Calculated properties

When a pair made of Zr-site Al and Zr-site Sc in monoclinic zirconia (charge -1, spin 1/2, about C1 symmetry, nucleus: O with 3 Zr at 2.05 to 2.19 Å, 2.77 Å from the atom with the most spin) is calculated with PBEsol on HSE06 geometries (remark: this charge is never the stable one), the isotropic ¹⁷O hyperfine coupling a is -6.13 MHz, the axial ¹⁷O hyperfine coupling b (A∥ = a + 2b) is -9.54 MHz, the quadrupole coupling eQVzz/h of ¹⁷O is 0.92 MHz and the net spin on the atom (in its Voronoi cell) is 0.060 electrons.

When a pair made of Ga-site Al and Ga-site Mn in wurtzite gallium nitride (space group P63mc) (charge 0, spin 2, about Cs symmetry, nucleus: Ga with 4 N at 1.94 to 1.95 Å, 3.2 Å from the atom with the most spin, mean of 2 alike) is calculated with DD-PBE0 on HSE06 geometries (remark: the sign means little, as η is near 1), the quadrupole coupling eQVzz/h of ⁶⁹Ga is -3.18 MHz.

When Nb-doped cubic SrTiO3 (Pm-3m) with 3.7% of the Ti sites substituted (6.2×10²⁰ cm⁻³) (periodic array of neutral dopants, at the undoped r2SCAN lattice, no spin-orbit coupling) is calculated with DFT-r2SCAN (remark: the same calculation in HSE06 missed its lab check; forms that distort the whole host were lower), the calculated change in the band gap (undoped host with as many electrons in jellium) is 0.052 eV, the optical effective mass (undoped host with as many electrons in jellium) is 0.717 m_e and the unscreened plasma energy (undoped host with as many electrons in jellium) is 1.09 eV.

We ran HSE06 on r2SCAN geometries on an H atom (of a hydroxyl; nearest O at 0.994 and 1.69 Å; its O has Ga at 1.88 Å (which has 5 O), Zn at 2.02 Å (4 O)) at interstitial H (charge +1; as a hydroxyl; nearest metals Zn at 2.2 Å, Ga at 2.3 Å, Zn at 2.4 Å, Zn at 2.6 Å and Ga at 2.6 Å) in a-GaZnO (Ga:Zn = 1:1) (remark: such values missed their lab check, which had only other elements; a learned potential made the glass) and found that its quadrupole coupling C_Q of ²H is 0.205 MHz and its field-gradient asymmetry η is 0.09.

We ran HSE06 on r2SCAN+rVV10 geometries on In-substituted polar orthorhombic HfO2 with In on 6.25% of cation sites and 1.56% of the O sites vacant to compensate it ((111) film at -2% biaxial strain, one quasi-random Hf30In2O63 cell, uniform polarization reversal with oxygen crossing the cation planes, through Pbcm) and found that its calculated band gap (at the transition state) is 5.04 eV.

We ran PBE0-D3(BJ)//ωB97X-D3(BJ) on the gas-phase dissociative ionization e⁻ + CrCp(CO)2(NO) → Cr(CO)2(NO) + Cp⁺ + 2 e⁻ (remark: not checked against measurements; the double hybrid and the other functionals disagree) and found that its thermochemical threshold energy at 0 K is 12.50 eV.

We ran PBEsol at r2SCAN's lattice on a pair made of O-site N and an interstitial H atom in magnesium oxide (space group Fm-3m) (charge +1, Cs but nearly C3v symmetry, local vibrational mode: the 2nd highest of 3, a bend or wag of H across its bond to N) and found that its harmonic wavenumber is 1197 cm-1.

When a (1 1 1)-oriented aluminum nitride surface (space group F-43m) (20.2 Å slab, relaxed in the 1×1 cell, cut between atomic planes 1.89 Å apart, with Al outermost on one side and N on the other, on the side cut with N outermost, for the N atom 2.34 Å below the outermost atom) is calculated with DFT-r2SCAN (remark: may depend on the slab's thickness), the outward displacement from the bulk site is -0.04 Å, the lateral displacement from the bulk site is 0.00 Å, the Bader charge is -2.36 e, the shortest N-Al distance is 1.874 Å and the atomic magnetic moment is 0.07 μB.

We ran DD-r2SCAN on In-site Ag in bixbyite indium oxide (space group Ia-3) (on the In site with 6 O neighbours at a mean 2.19 Å, net spin 1 μB at charge +1 and 0 μB at charge 0, in a metastable form at charge +1) (remark: such barriers missed their lab check, and real ones can be far lower) and found that its classical capture barrier from the configuration-coordinate curves (electron capture at charge +1) is 0.61 eV and its Marcus capture barrier (electron capture at charge +1) is 0.91 eV.

We ran r2SCAN ΔSCF on r2SCAN+rVV10 geometries on a surface O atom (bonded to 2 Hf, and to Si of the adsorbate; accepting an H bond from O; 0.2 Å below the adsorbate-free surface's top heavy atom) beside intact adsorbed SiF4 on hydroxyl-covered monoclinic HfO2(001) with a bridging OH density of 7.6 × 10¹⁴ cm⁻² (coverage 0.95 per nm²) (remark: its lab check passed, but had no case like this) and found that its core-level O 1s binding energy (from the vacuum level of the adsorbate-free surface, calibrated to one measured line) is 536.44 eV, its core-level O 1s binding-energy shift (relative to the substrate's own line) is 1.14 eV, its initial-state part of the O 1s shift (relative to the substrate's own line) is 0.38 eV and its final-state (screening) part of the O 1s shift (relative to the substrate's own line) is 0.76 eV.

When Mo(CH2CHCH2)4 + CH3OH → Mo(CH2CHCH2)3(CH3O) + CH3CHCH2 (gas-phase protonolysis) is calculated with ωB97X-D3(BJ), the activation entropy at 298 K and 1 bar (from separated reactants, singlet path) is -158.8 J/(mol K) and the zero-point contribution to the activation enthalpy (from separated reactants, singlet path) is -9.0 kJ/mol.

We ran ωB97M-V//r2SCAN+rVV10 on SiF4 on α-cristobalite SiO2(101) with 4.9 F/nm² (coverage 0.61 per nm², intact) (remark: not checked against measurements) and found that its adsorption energy (negative if bound) is -0.29 eV.